Calculated properties

Task: estimate the HSE06 ΔSCF on r²SCAN+rVV10 geometries result for a surface Hf atom (bonded to 4 O and 2 H, and to Si of the adsorbate; 0.8 Å below the adsorbate-free surface's top heavy atom) beside intact adsorbed SiH4 on bare monoclinic HfO2(001) (coverage 0.95 per nm²) (remark: its lab check passed, but had no case like this; the surface is metastable, as it has a lower form; at best metastable, as a reacted form is lower; a bond of the surface opens; less sure for a transition metal in a compound).
Answer: ΔE$_{B}$(Hf 4f7/2) relative to the substrate line -0.10 eV